Cs5F4Cl [C2/m], neutral H interstitial, 30-atom cell, from the pure elements / SevenNet-l3i5 (machine-learned potential) (remark: doubtful: the cell's symmetry or starting geometry may have kept it from a lower structure) / E_form 0.69 eV